ligand exchange [TiCl3(OH)(H2O)2] + Cl⁻ + H⁺ ⇌ [TiCl4(H2O)2] + H2O in water by ωB97M-V/SMD//B3LYP-D4 with 12 explicit outer waters plus a DLPNO-CCSD(T) correction found without them (remark: not checked against measurements, and ωB97M-V/SMD's mean absolute error on binding constants is 1.8 log units) => log Keq at 25 °C -5.0
complexation reaction [WOF2(OH)(H2O)2] + HF ⇌ [WOF3(H2O)2] + H2O in aqueous medium by PBE0-D3(BJ)/SMD//B3LYP-D4 with no outer waters (remark: not checked against measurements, and ωB97M-V/SMD's mean absolute error on binding constants is 8.1 log units) => log Keq at 25 °C 6.3
complexation reaction [Si(OH)4] + C4H6O5 ⇌ [Si(C4H4O5)(OH)2(H2O)] + H2O in aqueous medium, ligand, in any protonation state: L-malate by ωB97M-V/SMD//B3LYP-D4 with 12 explicit outer waters plus a DLPNO-CCSD(T) correction found without them (remark: not checked against measurements, and ωB97M-V/SMD's mean absolute error on binding constants is 1.8 log units) => log Keq at 25 °C -2.4
the aqueous equilibrium [MoO4]²⁻ + C2H4O3 ⇌ [MoO3(C2H2O3)]²⁻ + H2O, ligand, in any protonation state: glycolate by ωB97M-V/SMD//B3LYP-D4 with 12 explicit outer waters plus a DLPNO-CCSD(T) correction found without them (remark: not checked against measurements, and ωB97M-V/SMD's mean absolute error on binding constants is 1.8 log units) => log Keq at 25 °C 4.2
complexation of aqueous Ti(OH)4(H2O)2 by C5H2F6O2 to form Ti(C5HF6O2)(OH)3(H2O) plus 2 H2O, ligand, in any protonation state: hexafluoroacetylacetonate by r2SCAN-D4/SMD//B3LYP-D4 with 12 explicit outer waters (remark: not checked against measurements, and ωB97M-V/SMD's mean absolute error on binding constants is 1.8 log units) => log Keq at 25 °C 14.5
reaction [GeF(OH)4]⁻ + HF ⇌ [GeF2(OH)3]⁻ + H2O in aqueous solution by ωB97M-V/SMD//B3LYP-D4 with 12 explicit outer waters plus a DLPNO-CCSD(T) correction found without them (remark: not checked against measurements, and ωB97M-V/SMD's mean absolute error on binding constants is 1.8 log units) => log Keq at 25 °C 4.7
complexation reaction [NbO(OH)3(H2O)2] + HF ⇌ [NbOF(OH)2(H2O)2] + H2O in aqueous medium by r2SCAN-D4/SMD//B3LYP-D4 with 12 explicit outer waters (remark: not checked against measurements, and ωB97M-V/SMD's mean absolute error on binding constants is 1.8 log units) => log Keq at 25 °C 6.3
the aqueous equilibrium [MoO3(O2)]²⁻ + H2O2 ⇌ [MoO2(O2)2]²⁻ + H2O, ligand, in any protonation state: peroxide by DLPNO-CCSD(T)/CBS//B3LYP-D4 plus ωB97M-V/SMD solvation with no outer waters (remark: not checked against measurements, and ωB97M-V/SMD's mean absolute error on binding constants is 8.1 log units) => log Keq at 25 °C 5.3
the aqueous equilibrium [Ta(SO4)(OH)3(H2O)2] + HSO4⁻ + H⁺ ⇌ [Ta(SO4)2(OH)(H2O)3] + H2O, ligand, in any protonation state: sulfate by LC-ωPBE-D3(BJ)/SMD//B3LYP-D4 with no outer waters and a literature proton hydration energy (remark: not checked against measurements, and ωB97M-V/SMD's mean absolute error on binding constants is 8.1 log units) => log Keq at 25 °C -8.6
complexation reaction [MoO2(OH)2(H2O)] + C2H5NO2 ⇌ [MoO2(C2H4NO2)(OH)(H2O)] + H2O in aqueous medium, ligand, in any protonation state: acetohydroxamate by ωB97M-V/C-PCM//B3LYP-D4 with no outer waters (remark: not checked against measurements, and ωB97M-V/SMD's mean absolute error on binding constants is 8.1 log units) => log Keq at 25 °C 7.4
complexation of aqueous WO2(OH)2(H2O)2 by C6H6O2 to form WO(C6H4O2)(OH)2(H2O) plus 2 H2O, ligand, in any protonation state: catecholate by ωB97M-V/SMD//B3LYP-D4 with 12 explicit outer waters (remark: not checked against measurements, and ωB97M-V/SMD's mean absolute error on binding constants is 1.8 log units) => log Keq at 25 °C 3.6, standard reaction free energy ΔG° at 25 °C -20.4 kJ/mol
complexation reaction [Hf(OH)4(H2O)2] + NH2OH ⇌ [Hf(NH2O)(OH)3(H2O)2] + H2O in aqueous medium, ligand, in any protonation state: hydroxylamine by PBE0-D3(BJ)/SMD//B3LYP-D4 with no outer waters (remark: not checked against measurements, and ωB97M-V/SMD's mean absolute error on binding constants is 8.1 log units) => log Keq at 25 °C 2.6
reaction [WO2F2(OH)(H2O)]⁻ + HF ⇌ [WO2F3(H2O)]⁻ + H2O in aqueous solution by PBE0-D3(BJ)/SMD//B3LYP-D4 with no outer waters (remark: not checked against measurements, and ωB97M-V/SMD's mean absolute error on binding constants is 8.1 log units) => log Keq at 25 °C 6.3
complexation reaction [Sn(OH)4(H2O)2] + H2O2 ⇌ [Sn(HO2)(OH)3(H2O)2] + H2O in aqueous medium, ligand, in any protonation state: peroxide by ωB97M-V/SMD//B3LYP-D4 with 12 explicit outer waters (remark: not checked against measurements, and ωB97M-V/SMD's mean absolute error on binding constants is 1.8 log units) => log Keq at 25 °C -0.1, standard reaction free energy ΔG° at 25 °C 0.5 kJ/mol
aqueous equilibrium [VO2(H2O)4]⁺ + Cl⁻ + H⁺ ⇌ [VOCl(OH)(H2O)3]⁺ + H2O by ωB97M-V/C-PCM//B3LYP-D4 with no outer waters and a literature proton hydration energy (remark: not checked against measurements, and ωB97M-V/SMD's mean absolute error on binding constants is 8.1 log units) => log Keq at 25 °C -3.3
aqueous-phase substitution reaction [VOF(OH)(H2O)3]⁺ + HF → [VOF2(H2O)3]⁺ + H2O by LC-ωPBE-D3(BJ)/SMD//B3LYP-D4 with no outer waters (remark: not checked against measurements, and ωB97M-V/SMD's mean absolute error on binding constants is 8.1 log units) => log Keq at 25 °C 1.5